Al4As4BiGa in #160 was studied in MACE-MPA-0 (machine-learned potential), where its C44 equals 24.10 GPa.

Within rigid-ion Morse (force field), GeO7Sc2Si in #8 (strained +3% in shear between [010] and [001]) is found to have an energy relative to the unstrained structure of 3.246 meV/atom and a shear stress of 2.855 GPa.

CdPbSe2 in #166 (1 GPa) was studied in r2SCAN meta-GGA, where its unit-cell parameter a equals 4.172 Å, its unit-cell parameter c equals 20.45 Å, its mass per unit volume equals 7.716 g/cm³ and its mean NN distance equals 2.905 Å.

CuAl2-type RhZr2 (-2.25% equibiaxial strain in (001)) was studied in r2SCAN meta-GGA (remark: without LO-TO splitting), where its maximum zone-center phonon frequency (no LO-TO splitting) equals 202 1/cm.

WMo3S3Se5 in P3m1 (-2.4% biaxial strain in the (0001) plane) was studied in PBE+D3(BJ), where its calculated minimum direct band gap equals 1.384 eV.

CCo2Zn in #225 was studied in DFT (PBEsol), where its near-Fermi-level density of states (DOS, window half-width ≈ 0.2 eV) equals 0.747 states/eV per atom and its average v_F equals 1.970 10⁵ m/s.

Within SCAN, AgCuInSn in #6 (remark: doubtful: it includes the strain energy of another functional's geometry) is found to have a ΔH_f of 0.08 eV atom⁻¹.

BaCd4La in #216 (+1.5% strain applied along the [001] axis) was studied in DFT (PBEsol), where its cell volume per atom equals 26.9 Å³ per atom.

N3NbTiV in #44 was studied in PET-OMat-S (machine-learned potential), where its cell volume per atom equals 9.9 Å³ per atom.

AgBr2Cu in #160 (+1.5% strain applied along the [0001] axis) was studied in revPBE, where its calculated minimum direct band gap equals 0.702 eV.

Within PET-OMat-S (machine-learned potential), Cu7Mo3Ti3 in #160 is found to have a ΔH_f of 0.06 eV atom⁻¹.

ordered Sc0.75In0.25N in #166 (-0.8% equibiaxial strain in (0001)) was studied in DFT (PBE), where its out-of-plane strain normal to (0001) equals 0.380 %.